crystal & space group & method & atomic volume [Å³/atom] \\
\hline
CuZn2AlSe4 & I-42m, #121 & r2SCAN meta-GGA & 22 \\
AgHg2GaTe4 & I-42m, #121 & r²SCAN+rVV10 & 32 \\
Hf3Sn & I4/mmm, #139 & r2SCAN meta-GGA & 22 \\
HfTi2P & Cmcm, #63 & r2SCAN meta-GGA & 17 \\
Sc3PtCu2 & P-3m1 & r2SCAN meta-GGA & 17 \\
Y4PtCu3 & Pmm2, #25 & r2SCAN meta-GGA & 22 \\
ordered Cd0.75Zn0.25Te & P-43m, #215 & HSEsol & 32 \\
ScNi3Si2 & Pmmn, #59 & r2SCAN meta-GGA & 13 \\
Li6TlIn3 & P21/m, #11 & r2SCAN meta-GGA & 19 \\
In2GaS4 & Fd-3m, #227 & r2SCAN meta-GGA & 22 \\
Zn2CoV2O8 & Cmce, #64 & r²SCAN+U & 11 \\
Ti2GeSi3 & Amm2 & r2SCAN meta-GGA & 15 \\